Fe$_{2}$CoGe in F$\bar{4}$3m, aluminum atom occupying a germanium lattice site, 1/8 substitution | PBEsol | ΔE$_{sub}$: -0.43 eV
zircon-type ZrSiO$_{4}$, iron atom occupying a zirconium lattice site, 1/6 substitution | PBEsol (remark: doubtful: the moment doesn't fit the electron count, so bands are partly filled on this k-mesh) | theoretical maximum bandgap in the neighbourhood of the Fermi energy: 2.087 eV | theoretical energy gap between occupied and unoccupied states: 0.000 eV; vs observed: undoped ZrSiO4 (body-centred tetragonal, I41/amd): band gap 6.5 eV (approximate)
BaZnO2 in Cmcm, neutral Ba vacancy, 32-atom cell | HSE06 | theoretical maximum bandgap in the neighbourhood of the Fermi energy: 3.375 eV | theoretical energy gap between occupied and unoccupied states: 0.000 eV | net spin magnetisation per cell: 2 μB | maximum local spin moment: 0.406 μB
ThAu$_{2}$In in Fm$\bar{3}$m | r2SCAN | formation energy per atom: -0.70 eV/atom
LaRhP in I4$_{1}$md, barium atom occupying a lanthanum lattice site, 1/10 substitution | HSE06 | density of states N(E) averaged over approximately E$_{F}$ ± 0.4 eV: 0.417 states/eV per atom
BiSb$_{5}$Se$_{6}$Te$_{3}$ in Cm, 2D sheet, 2 monolayers | rVV10 | E$_{vac}$ − E$_{CBM}$: 5.05 eV
Ti5Ge3 in P63/mcm, Sr substituting for Ti (15-fold site), 1 in 20 | PBEsol | density of states N(E) averaged over approximately E$_{F}$ ± 0.4 eV: 0.755 states/eV per atom
Ca5MnSe6 in C2/m | LDA | theoretical maximum bandgap in the neighbourhood of the Fermi energy: 1.381 eV | theoretical energy gap between occupied and unoccupied states: 1.381 eV
SrCo$_{2}$Zn$_{3}$ in P6/mmm, neutral strontium vacancy, 36-atom supercell, referenced to the pure elements | PBEsol (remark: doubtful) | E$_{form}$: 2.63 eV
YHf$_{2}$Zn$_{6}$ in P6/mmm, neutral zinc antisite on the hafnium site, 27-atom supercell, referenced to the pure elements | LDA (remark: doubtful: it includes the strain energy of another functional's geometry) | E$_{form}$: 1.75 eV
CdGa$_{2}$Se$_{2}$Te$_{2}$ in P1 | HSE06 | theoretical maximum bandgap in the neighbourhood of the Fermi energy: 2.017 eV | theoretical energy gap between occupied and unoccupied states: 2.017 eV
Pd4AuIn in C2/m, (100) surface, 12.6 Å film | HISS | density of states N(E) averaged over approximately E$_{F}$ ± 0.2 eV: 0.241 states/eV per atom
CaTiIr$_{2}$Ge in I$\bar{4}$m2, neutral titanium antisite on the calcium site, 25-atom supercell, referenced to the pure elements | r2SCAN+SOC (remark: doubtful: it includes the strain energy of another functional's geometry) | E$_{form}$: 1.17 eV
face-centered cubic Ru, (1 1 0) face, 16.0 Å thick | PBEsol | density of states N(E) averaged over approximately E$_{F}$ ± 0.2 eV: 1.148 states/eV per atom
NbC$_{2}$ in P6$_{3}$/mmc | HSE06 | theoretical VBM–CBM gap: 0.00 eV
SiO$_{2}$ in C2/m, iron atom occupying a silicon lattice site (site 1 of 3), 1/12 substitution | r2SCAN | net spin magnetisation per cell: 4 μB | maximum local spin moment: 3.096 μB
CaPb$_{2}$Te$_{3}$ in Immm | HSE06 | theoretical minimum direct band gap: 1.910 eV
C40 CrSi2 in P6222, Cd substituting for Si, 16.7% Cd | v2-sregTM | net spin magnetisation per cell: 1.994 μB | maximum local spin moment: 1.190 μB
Sc2PdCuAl4 in Amm2 | PBEsol (remark: without LO-TO splitting) | top zone-centre optical mode: 381 cm-1
MgLa$_{5}$Sc$_{2}$ in I4mm, manganese atom occupying a magnesium lattice site, 1/4 substitution | PBEsol | ΔE$_{sub}$: 1.30 eV
La$_{2}$Pd$_{6}$B in R$\bar{3}$m, (0001) face, 15.4 Å thick | HSE06 (remark: doubtful: it includes the strain energy of another functional's geometry) | surface formation energy: 0.88 J/m^2
Ba$_{2}$ZnIn$_{3}$Ga$_{4}$ in P$\bar{4}$m2, neutral gallium vacancy (site 1 of 3), 30 atoms/cell | r2SCAN | average outward displacement of the defect's nearest neighbors: -0.049 angstrom | largest atomic shift in the host crystal: 0.066 angstrom
LaRuSi$_{2}$ in P2$_{1}$/m, palladium atom occupying a ruthenium lattice site, 1/8 substitution | r2SCAN | density of states N(E) averaged over approximately E$_{F}$ ± 0.4 eV: 0.375 states/eV per atom
SrLaPt$_{2}$As$_{2}$ in P$\bar{3}$m1 | PBEsol | bulk modulus B$_{0}$: 93 GPa
BaNb$_{2}$O$_{6}$ in Pbam | PBEsol (remark: doubtful) | hole eff. mass (directional harmonic avg.): 1.824 m_0
CaMg$_{2}$Cu$_{2}$ in I4/mmm | PBEsol | density of states N(E) averaged over approximately E$_{F}$ ± 0.4 eV: 0.470 states/eV per atom
ScZn$_{2}$Ge in P4/mmm, neutral germanium vacancy, 32 atoms/cell | MS-PBEl | density of states N(E) averaged over approximately E$_{F}$ ± 0.4 eV: 0.380 states/eV per atom
YAu, (100) thin film, approximately 11 Å thick, with Co on the outermost Au sites | r2SCAN | density of states N(E) averaged over approximately E$_{F}$ ± 0.2 eV: 0.675 states/eV per atom | spin polarisation of the electronic states near the Fermi level: -4.26 % | maximum local spin moment: 1.559 μB
TiPt2Al in P4/mmm, neutral Al vacancy, 32-atom cell | HSE06 | density of states N(E) averaged over approximately E$_{F}$ ± 0.4 eV: 0.455 states/eV per atom
RbMnBr$_{3}$ in P6$_{3}$/mmc | PBEsol (remark: not the ground state) | elastic stiffness coefficient c$_{11}$: 29.15 GPa | elastic stiffness coefficient c$_{12}$: 10.60 GPa | elastic stiffness coefficient c$_{13}$: 6.32 GPa | elastic stiffness coefficient c$_{33}$: 38.28 GPa | elastic stiffness coefficient c$_{44}$: -1.62 GPa | maximum local spin moment: 4.451 μB; vs observed: ordered moment 3.6 μB (CsNiCl3 type, for Mn, extrapolated to 0 K, neutron diffraction)
YGe$_{3}$ in Cmcm, (1 0 0) face, 4.0 Å thick | PET-OMat-S (machine-learned potential) | surface formation energy: 0.89 J/m^2
Ga5Al2As6Sb in Cm, neutral Ga-on-Al antisite (next to 4 As), 42-atom cell | HSE06 | theoretical maximum bandgap in the neighbourhood of the Fermi energy: 0.595 eV | theoretical energy gap between occupied and unoccupied states: 0.595 eV